We ran r2SCAN on r2SCAN+rVV10 geometries on a C atom (in C2HO3Ru; bonded to O and Ru; one of 2 alike) of the adsorbed product of the step O-Ru(C5H5)(CO)2* + H2O → O-Ru(OH)(CO)2* + CpH (earlier: RuCpEt(CO)2 binds at O-H and loses Et as C2H6) on α-cristobalite SiO2(101) with 4.9 single silanols per nm² (coverage 0.61 per nm²) (remark: the product may have lower forms; less sure, as electrons probably drifted into a level that the hole pulls down) and found that its Bader charge of C (with the core hole, counting its charge) is 0.47 e and its adsorbate's gain of Bader electrons with the core hole (which overstates the charge transfer) is 0.30.
We ran DFT (r2SCAN) on an In atom (neighbours O at 2.10, 2.11, 2.17, 2.17 and 2.35 Å; H at 2.17 Å; nearest metal Zn at 3.08 Å; 2.17 Å from the defect) at an O vacancy holding one H (charge 0; as H on metal; the missing O was bonded to 2 In, 1 Ga and 1 Zn; nearest metals Zn at 1.9 Å, Ga at 1.9 Å, In at 2.0 Å, In at 2.4 Å and Zn at 3.2 Å) in a-InGaZnO₄ model prepared by cooling at 3 K/ps (remark: not checked against measurements; a learned potential made the glass; it may ionize in a larger cell; this method's Ga and In couplings were 30 to 70% too small in two measured radicals; the isotropic part lacks core polarization; this form is never the stable one in HSE06) and found that its isotropic ¹¹⁵In hyperfine coupling is 96.0 MHz, its principal ¹¹⁵In hyperfine value (smallest in size) is 86.0 MHz, its principal ¹¹⁵In hyperfine value (middle in size) is 89.0 MHz and its principal ¹¹⁵In hyperfine value (largest in size) is 112 MHz.
We ran DFT (r2SCAN) on molybdenum disilicide (MoSi₂) (#139) (C11b structure, in biaxial tension in (001), equal strains in the plane, free along its normal) (remark: not checked against measurements) and found that its ideal biaxial strength (first peak of the true stress) is 34.2 GPa, its engineering biaxial strain at the peak stress is 14 % and its ratio of the ideal strength to the biaxial modulus is 0.068.
When the dissociation of adsorbed SiCl₃ into adsorbed SiCl₂ and Cl on the Ni/Si-terminated NiSi(111) surface is calculated with rev-vdW-DF2 (remark: not checked against measurements), the reaction energy (each species adsorbed separately) is -0.62 eV.
When tricarbonyl(2,3-dimethylbutadiene)ruthenium adsorbed on a full inhibitor layer of (dimethylamino)trimethylsilane (bound by SiMe3(NMe2) → SiC5H14N* + ½ H2; 1.9 per nm²) on clean Ru(0001) (1.57 nm² cell) is calculated with r2SCAN+rVV10 (remark: it binds more strongly between the inhibitors), the shortest distance from the molecule's H to an inhibitor's H is 2.23 Å, the height of the precursor's Ru above the undisturbed layer's top heavy atom is 2.6 Å and the net Bader charge of the adsorbed molecule is -0.03 e.
We ran DFT (r2SCAN) on a substitutional cobalt impurity at the beryllium site in wurtzite beryllium oxide and found that its unpaired electrons (charge +1) is 4, its unpaired electrons (charge 0) is 3, its unpaired electrons (charge -1) is 2, its unpaired electrons (charge -2) is 1, its unpaired electrons (charge -3) is 0.0 and its local moment on the Co atom (charge +1, in its PAW sphere) is 3.00 μB.
When a substitutional indium dopant next to a substitutional indium dopant in silicon-I (charge -1, spin 1/2, about D3d symmetry, nucleus: Si with 4 Si at 2.34 to 2.36 Å, 5.83 Å from the atom with the most spin, mean of 6 alike) is calculated with hybrid DFT (HSE06), the net spin on the atom (in its Voronoi cell) is 0.014 electrons, the net s spin on the atom (in its PAW sphere) is 0.001 electrons, the net p spin on the atom (in its PAW sphere) is 0.005 electrons and the net d spin on the atom (in its PAW sphere) is 0.001 electrons.
When CH₃NC(CH₂)NCH₂* → CH₃NC(CH₂)N* + CH₂* on Si-terminated NiSi₂(111) is calculated with harmonic transition-state theory on rev-vdW-DF2 (remark: this method missed its lab check on barriers), the log10 of the forward rate constant in s⁻¹ (200 °C) is 2.5, the log10 of the forward rate constant in s⁻¹ (300 °C) is 4.3, the log10 of the forward rate constant in s⁻¹ (400 °C) is 5.6 and the log10 of the backward rate constant in s⁻¹ (300 °C, per site at unit coverages) is 4.9.
When a Ga atom (neighbours O at 1.87, 1.89, 1.92, 1.97 and 1.99 Å; nearest metal Ga at 2.90 Å; 4.7 Å from the defect) at an O vacancy (charge +1; the missing O was bonded to 3 Ga; nearest metals Ga at 1.7 Å, Ga at 2.1 Å, Ga at 2.4 Å, Ga at 3.2 Å and Ga at 3.4 Å) in amorphous form of Ga₂O₃ is calculated with HSE06 on r2SCAN geometries (remark: a learned potential made the glass; this form is never the stable one in HSE06), the net s spin on the atom (in its PAW sphere) is 0.007 electrons, the net p spin on the atom (in its PAW sphere) is 0.006 electrons and the net d spin on the atom (in its PAW sphere) is 0.001 electrons.
When an In atom (bonded to 5 O; to 6 O without the defect; 2.40 Å from the defect) at an O vacancy (charge +2; the missing O was bonded to 1 In, 1 Ga and 1 Zn; nearest metals In at 2.4 Å, Zn at 2.4 Å, Ga at 3.2 Å, Ga at 3.3 Å and In at 3.4 Å) in non-crystalline In–Ga–Zn oxide with [In]:[Ga]:[Zn] = 1:3:2 is calculated with DFT (r2SCAN) (remark: such values missed their lab check, which had only other elements; a learned potential made the glass; includes a lasting rearrangement of the glass), the quadrupole coupling C_Q of ¹¹⁵In is -151 MHz and the field-gradient asymmetry η is 0.85.
We ran optB88-vdW//rev-vdW-DF2 on the surface reaction Nb(CH₃)₃Cl₂(ads) + SiH₃(ads) → Nb(CH₃)₃Cl(ads) + SiH₃Cl(ads) on Si-terminated NbSi₂(101̄2) (remark: this method puts whole depositions too far uphill) and found that its reaction energy (each species adsorbed separately) is 0.23 eV.
When polar o-Hf₀.₅Zr₀.₅O₂ with 6.25% of the cations replaced by Gd and 1.56% of the O sites left vacant as compensation ((111) film at +1% biaxial strain, one quasi-random Hf15Zr15Gd2O63 cell, uniform polarization reversal with oxygen crossing the cation planes, through Pbcm) is calculated with HSE06 on r2SCAN+rVV10 geometries (remark: 4f levels left out), the theoretical band gap (at the transition state) is 4.96 eV.
When the gas-phase dissociation HOCH2CH2OH⁺ → CH2OH⁺ + CH2OH (parent molecule: ethylene glycol) is calculated with ωB97M-V//ωB97X-D3(BJ) (remark: not checked against measurements), the dissociation energy at 0 K is 1.53 eV.
When the reaction RhCp(CO)2* → Rh(CO)2* + (Cp)* on Rh(211) is calculated with harmonic transition-state theory on optB88-vdW//rev-vdW-DF2 (remark: the same calculation in rev-vdW-DF2 missed its lab check on barriers; it probably has a faster way to split; no saddle was found on the path), the log10 of the backward rate constant in s⁻¹ (300 °C, per site at unit coverages) is 10.8 and the log10 of the reaction probability per collision from the gas (300 °C) is 0.0.
We ran rev-vdW-DF2 on interstitial H inside the layer in free-standing monolayer InSe (remark: not checked against measurements) and found that its binding energy of the free neutral atom to the sheet (positive if bound) is 0.92 eV.
When antipolar orthorhombic Hf₀.₅Zr₀.₅O₂ (Pbca) with 6.25% of the cations replaced by Ta and 3.12% of the anions by N (stress-free, one quasi-random Hf15Zr15Ta2O62N2 cell) is calculated with DFT (r2SCAN) (remark: not checked against measurements), the theoretical band gap (counting any defect levels) is 3.89 eV.
We ran scalar-relativistic r2SCAN on an isolated pair of neutral H and Hg atoms (lowest electronic state found, head-on collision, by centre-of-mass energy) (remark: not checked against measurements) and found that its distance of closest approach (at 1 eV) is 1.311 Å, its distance of closest approach (at 3 eV) is 1.184 Å, its distance of closest approach (at 10 eV) is 0.986 Å, its distance of closest approach (at 30 eV) is 0.778 Å, its distance of closest approach (at 100 eV) is 0.556 Å and its distance of closest approach (at 300 eV) is 0.3813 Å.
When scission of surface-bound SiCl₃CH₃ into surface-bound CH₃ and SiCl₃ on Cu(111) is calculated with harmonic transition-state theory on optB88-vdW//rev-vdW-DF2 (remark: the same calculation in rev-vdW-DF2 missed its lab check on barriers; a lower path, on which other bonds change too, may exist; only an estimate, as no saddle converged; further bonds break past the saddle), the log10 of the forward rate constant in s⁻¹ (200 °C) is -3.3, the log10 of the forward rate constant in s⁻¹ (300 °C) is -0.3, the log10 of the forward rate constant in s⁻¹ (400 °C) is 1.8, the log10 of the backward rate constant in s⁻¹ (300 °C, per site at unit coverages) is 4.4 and the log10 of the reaction probability per collision from the gas (300 °C) is -12.0.
When the reaction O-H* + Ru(EtCp)2 → O-Ru(EtCp)* + EtCpH (Ru(EtCp)2 = bis(ethylcyclopentadienyl)ruthenium) at a full inhibitor layer of butanethiol (bound by BuSH + OH* → C4H9S* + H2O; 3.0 per nm²) on hydroxylated monoclinic ZrO₂(1̄11) facet bearing 4.5 bridging OH groups per square nanometer (1.33 nm² cell) is calculated with optB88-vdW//r2SCAN+rVV10 (remark: not checked against measurements; other bonds change too), the reaction energy (from the separated reactants to the adsorbed products) is 0.10 eV and the reaction energy (from the separated reactants to the separated products) is 1.14 eV.
We ran CCSD(T)//ωB97X-D3(BJ) on gas-phase BH₃(AsH₃) fragmentation yielding BH₃ and AsH₃ (remark: not checked against measurements) and found that its bond dissociation energy at 0 K is 0.60 eV.
We ran HSE06 ΔSCF on r2SCAN+rVV10 geometries on a surface Al atom (bonded to 4 O, and to O of the adsorbate; 2.4 Å below the adsorbate-free surface's top heavy atom) beside reacted atomic O (turned into HO2 (with OH from the slab, on Al)) on amorphous Al2O3 with 7.2 OH per nm² (coverage 0.90 per nm²) (remark: one small patch, and a learned potential made the glass; the surface is metastable, as it has a lower form; its calibration, in a metal, may not carry over; other products may be lower) and found that its core-level Al 2p3/2 binding energy (from the vacuum level of the adsorbate-free surface, calibrated to one measured line) is 79.85 eV.
We ran DFT-PBEsol on a substitutional silicon impurity at the zinc site next to a zinc vacancy in wurtzite zinc oxide (#186) (in the lowest form on its migration path) (remark: a rival form or path lies close; not checked against measurements) and found that its relaxation volume (charge 0) is -3.3 Å³.
When a freestanding 0.22-nm-thick (100)-oriented thin film of cobalt monosilicide (CoSi) (#198) (4 atomic layers, both faces Co/Si-terminated and cut 0.87 Å above the next Co/Si layer, 300 K, current along the less conductive in-plane <100> axis) is calculated with DFT (r2SCAN) (remark: not checked against measurements; the relaxation wasn't fully converged; magnetic here, unlike the bulk, perhaps spuriously; functionals differ widely on its moments), the ballistic conductance per width (Fermi level shifted by -0.2 eV) is 3.01 G₀/nm, the ballistic conductance per width (Fermi level shifted by -0.1 eV) is 3.54 G₀/nm, the ballistic conductance per width (Fermi level shifted by +0.1 eV) is 4.29 G₀/nm and the ballistic conductance per width (Fermi level shifted by +0.2 eV) is 4.32 G₀/nm.
We ran HSE06 on r2SCAN geometries on a Ga atom (bonded to 4 O at 1.79 to 1.92 Å) in non-crystalline In–Ga–Zn oxide with [In]:[Ga]:[Zn] = 4:1:1 (defect-free, quenched sample 2) (remark: such values missed their lab check; a learned potential made the glass) and found that its quadrupole coupling C_Q of ⁷¹Ga is 19.2 MHz.
We ran r2SCAN+rVV10 on non-centrosymmetric orthorhombic ZrO₂ (Pca2_1) with a cation-site Y fraction of 12.5%, a compensating O-site vacancy fraction of 3.12% and the dopants filling neighbouring cation sheets one at a time perpendicular to the a direction (stress-free, Zr28Y4O62 cell, single domain, axis 1 the long one and 3 along the polarization as counted from fluorite) (remark: not checked against measurements; the polar phase is strongly distorted) and found that its elastic constant C11 is 331 GPa, its elastic constant C22 is 398 GPa, its elastic constant C33 is 384 GPa, its elastic constant C23 is 127 GPa, its elastic constant C13 is 106 GPa and its elastic constant C12 is 125 GPa.
We ran hybrid DFT (HSE06) on zinc at an interstitial site in wurtzite aluminum nitride (neutral) and found that its distance from Zn to Al (the 2nd to 3rd nearest Al) is 2.34 Å, its stretching force constant between Zn and Al (the 2nd to 3rd nearest Al) is 8.0 eV/Å², its distance from Zn to Al (the 4th to 5th nearest Al) is 2.49 Å and its stretching force constant between Zn and Al (the 4th to 5th nearest Al) is 4.3 eV/Å².
We ran rev-vdW-DF2 on SiH* on F-precovered Mo(110), 10.7 F nm⁻² (1.12 nm² cell) (remark: this method missed its lab check on clean surfaces; the layer rearranges into a higher form than its reference, and a lower one may exist; the layer has a lower arrangement that the search missed) and found that its formation energy (against SiH4(g) and H2(g)) is -1.14 eV and its change in adsorption energy from the clean surface (positive if weaker) is 0.35 eV.
When a substitutional technetium impurity at the hafnium site in m-hafnia (net spin 0 μB at charge +3 and 1 μB at charge +2) is calculated with DD-r2SCAN + one-dimensional multiphonon theory with HSE06 coupling (remark: the host also self-traps holes; the repulsion is overstated; depends on where the coupling is taken; such values missed their lab check badly, and real capture can be far faster), the direct multiphonon capture cross-section at 300 K (hole capture at charge +2) is 5.2e-23 cm².
When La2Ru3Ge5 (Ibam) (r2SCAN structure, axes c < a < b) is calculated with PBEsol + Boltzmann transport with a constant mean free path (remark: the same calculation in r2SCAN missed its lab check; so anisotropic that a polycrystal's value can lie far from the mean), the apparent carrier density from the size of the mean Hall coefficient at 295 K is 0.334 ×10²² cm⁻³ and the Hall mobility at 295 K per nm of mean free path is 2.58 cm²/(V s).
We ran ωB97X-D3(BJ) on gaseous HfCl4(PMe3)⁺ (doublet, cation of: tetrachloro(trimethylphosphine)hafnium) and found that its zero-point energy is 3.246 eV.
We ran hybrid DFT (HSE06) on the P21/c monoclinic phase of ZrO₂ with La dopants on 3.12% of cation sites and Nb co-dopants on 3.12% (stress-free, one quasi-random Zr30LaNbO64 cell) and found that its mean static permittivity (at fixed strain) is 20.2, its lowest principal static permittivity (at fixed strain) is 16.8, its middle principal static permittivity (at fixed strain) is 20.9 and its highest principal static permittivity (at fixed strain) is 23.0.
We ran B3LYP-D4/C-PCM on the second reaction intermediate of Si-Sn bond breaking in the wet etching of SiGeSn by aqueous HF₂⁻ (cluster model SiF₃-SnH₃) (3 further explicit waters, etchant at 1 mol/L, associative path; at this point: adduct) and found that its Si-Sn distance (bond to the leaving group) is 2.677 Å.